DFT results

According to HSE06, a zinc atom occupying an aluminum lattice site (ZnAl) in AlNi₂O₄ (I4₁/amd, tetragonal) (1-in-4 replacement) has a spin polarization near E_F of 100 % and a net magnetic moment of the simulation cell (spin only) of 11 μB. At the HSE12s level, a 2D form of VSe₅ (Cmcm, orthorhombic) (number of layers: 2) shows a spin polarization near E_F of 50.29 % and a largest on-site spin moment of 1.564 μB. At the PBEsol level, Co7PdMn4Ga4 (Fd-3m) (far pair) shows a spin polarization near E_F of 50.86 %, a net magnetic moment of the simulation cell (spin only) of 34.48 μB, a largest on-site spin moment of 2.961 μB and an E_int of the pair (< 0 for attraction) of 0.261 eV. At the HSE06 level, Ga₂CrSb₂(010) (Ibam, orthorhombic) (11.7 Å slab) (remark: doubtful) shows a spin polarization near E_F of 23.32 %. According to HISS, a manganese atom occupying a vanadium lattice site (Mn_V) in B2 RuV (Pm3̄m, cubic) (x_Mn = 25%) has a spin polarization near E_F of 63.80 %, a net magnetic moment of the simulation cell (spin only) of 6.388 μB and a largest on-site spin moment of 4.197 μB. According to r²SCAN, a platinum atom occupying a silicon lattice site (PtSi) in Heusler FeCo₂Si (1-in-8 replacement) has a spin polarization near E_F of 6.76 % and a largest on-site spin moment of 3.021 μB. According to r2SCAN+rVV10, hexagonal NiAgO₂ (P6₃/mmc, hexagonal) has a spin polarization near E_F of 99.53 %. According to r²SCAN, ordered Zr₀.₇₅Ti₀.₂₅FeH (Fmm2, orthorhombic) (remark: doubtful) has a spin polarization near E_F of 7.79 %, a largest on-site spin moment of 1.724 μB, a Hill-averaged Poisson ratio of 0.261, an isotropic aggregate V_P of 5.650 km/s, a S-wave velocity of the polycrystalline material of 3.213 km/s and a θ_D from the mean sound velocity of 474.2 K. According to r²SCAN, CoIrGe₂(110) (Fm3̄m, cubic) (8.5 Å slab) (remark: doubtful) has a spin polarization near E_F of 1.18 %. At the BEEF-vdW level, ZrTaCo4 (F-43m) shows a spin polarization near E_F of -19.32 % and a largest on-site spin moment of 0.486 μB. At the r²SCAN level, FeMo₄Nb₅(110) (P4/mmm, tetragonal) (9.0 Å slab) shows a spin polarization near E_F of 4.33 % and a largest on-site spin moment of 2.092 μB. At the GAM level, NiPd₅(101̄0) (R32, rhombohedral) (6.7 Å slab) (remark: doubtful) shows a spin polarization near E_F of -78.53 %. At the r²SCAN level, the (001) surface of CoNi2 (I41/amd) (10.3 Å film) (remark: doubtful) shows a spin polarization near E_F of -75.10 %. At the optPBE-vdW level, a gallium atom occupying a platinum lattice site (GaPt) in Ni₅PdPtFe (Amm2, orthorhombic) (1-in-4 replacement) (remark: doubtful: the average over energy may be far from the value at the Fermi level itself, and can even change the other way) shows a spin polarization near E_F of -44.58 %. At the PBEsol level, Sn₂AuCo₃(101̄0) (P3̄m1, trigonal) (3.7 Å slab) shows a spin polarization near E_F of -57.31 % and a largest on-site spin moment of 1.804 μB. At the r²SCAN level, the (100) surface of EuCuGa3 (I4mm) (6.3 Å film) (remark: not the ground state) shows a spin polarization near E_F of 34.91 % and a largest on-site spin moment of 6.895 μB. According to PBEsol, MnNb₃Se₆ (P6₃22, hexagonal) (remark: doubtful: the average over energy may be far from the value at the Fermi level itself, and can even change the other way) has a spin polarization near E_F of 50.13 %. According to PBEsol, Sb substituting for Nb in Ba2DyNbO6 (Fm-3m) (1 in 4) has a spin polarization near E_F of -99.84 % and a net magnetic moment of the simulation cell (spin only) of 20 μB. At the PBEsol level, UNi4In (F-43m) (remark: doubtful) shows a spin polarization near E_F of 1.80 % and a largest on-site spin moment of 0.034 μB. According to HISS, a copper atom occupying a palladium lattice site (CuPd) (site 3 of 4) in In₂NiPd₉ (P4/mmm, tetragonal) (1-in-18 replacement) (remark: doubtful) has a spin polarization near E_F of -28.89 %, a net magnetic moment of the simulation cell (spin only) of 4.055 μB and a largest on-site spin moment of 1.028 μB. At the PBEsol level, a gadolinium atom occupying a molybdenum lattice site (Gd_Mo) in MoVO₅ (P4/n, tetragonal) (1-in-4 replacement) shows a spin polarization near E_F of -0.89 %, a net magnetic moment of the simulation cell (spin only) of 7.038 μB and a largest on-site spin moment of 6.815 μB. At the PBEsol level, Ir₃Cr(0001) (P6₃/mmc, hexagonal) (8.5 Å slab) shows a spin polarization near E_F of 11.54 % and a largest on-site spin moment of 1.795 μB. At the HSE12s level, hexagonal InNi₃(0001) (6.2 Å slab) (remark: doubtful) shows a spin polarization near E_F of 33.79 %. At the BEEF-vdW level, a copper atom occupying a cobalt lattice site (CuCo) in ZnCo₂Ge (P4/mmm, tetragonal) (1-in-16 replacement) shows a spin polarization near E_F of 11.58 %, a net magnetic moment of the simulation cell (spin only) of 4.707 μB and a largest on-site spin moment of 0.454 μB. At the PBEsol level, Al₄Cu₅Co(010) (C2/m, monoclinic) (7.9 Å slab) (remark: doubtful) shows a spin polarization near E_F of -17.01 %. At the HSE06 level, a platinum atom occupying an iridium lattice site (PtIr) in Ir₃Fe (Pm3̄m, cubic) (x_Pt = 16.7%) shows a spin polarization near E_F of 9.10 % and a net magnetic moment of the simulation cell (spin only) of 8.463 μB. According to r2SCAN+rVV10, MnAgSe₂(112̄0) (P3̄m1, trigonal) (3.8 Å slab) has a spin polarization near E_F of 93.60 % and a largest on-site spin moment of 4.031 μB. At the vdW-DF-cx level, CuAu₅Mn (P4/mmm, tetragonal) (remark: doubtful) shows a spin polarization near E_F of -25.01 %. According to r²SCAN, GaPt₂Fe(100) (I4/mmm, tetragonal) (3.9 Å slab) (remark: doubtful) has a spin polarization near E_F of -39.83 %. At the PBEsol level, a (110) film of Sn3AsTe2 (about 12 Å thick (on the ordered crystal's own axes), with Ti for the outermost Sn) shows a spin polarization near E_F of 77.80 % and a largest on-site spin moment of 1.169 μB. According to r²SCAN, ordered VPtS₀.₅Se₃.₅ (Pm, monoclinic) has a spin polarization near E_F of 53.98 % and a largest on-site spin moment of 1.288 μB. At the r²SCAN level, GaMn₂ (Fmmm, orthorhombic) shows a spin polarization near E_F of -39.24 % and a largest on-site spin moment of 3.882 μB.